DFT results

DFT-HSE06 predicts that plutonium(III) fluoride (PuF₃) [P6₃/mmc] (+2.4% strain applied along the [112̄0] axis) has a calculated E_gap of 3.72 eV.
DFT-r2SCAN predicts that Al4 Bi4 Ga1 In1 P2 [Cm] has a calculated E_gap of 0.00 eV.
HSE12s predicts that Hf1 Se6 Zr2 [P3̄1c] ((0001) plane strained biaxially by +2%, remaining dimensions unchanged) has a calculated E_gap of 1.14 eV.
DFT-r2SCAN gives In3 N7 Sc4 [I4/mmm] (I4/mmm ordering, 57% unlike pairs) a calculated E_gap of 0.80 eV.
DFT-HSE06 predicts that Al1 Ba2 Ge1 P1 [P2₁/m] (with the lattice vectors of Ba₂AlSnP) has a calculated E_gap of 0.79 eV.
DFT-PBEsol predicts that Al1 Cr1 [Fd3̄m] has a calculated E_gap of 0.47 eV.
DFT-r2SCAN gives Ag1 Au3 O4 [P1̄] (P1̄ ordering, 57% unlike pairs) a calculated E_gap of 0.00 eV.
LAK gives Ge2 Ni2 Pd1 Rh1 [P4mm] (-0.75% strain applied along the [100] axis) a calculated E_gap of 0.00 eV.